DFT results

At the HSE12s level, Ge6Hf5Mo5 [P321, trigonal] shows a DOS near EF (about ±0.4 eV) of 0.491 states/eV per atom.
According to DFT (r2SCAN), P substituting for N in Mo2AlN [P63/mmc] (12.5% P) has a DOS near EF (about ±0.4 eV) of 0.655 states/eV per atom.
At the hybrid DFT (HSE06) level, Ag2As2CaSr(11-20) [P-3m1, trigonal] (4.5 Å thin film) shows an EA of 3.0 eV.
According to vdW-DF3-opt1, the (010) face of cobalt phosphosulfide (CoPS) [P21/c, monoclinic] (13.4 Å thin film) has an EA of 5.1 eV.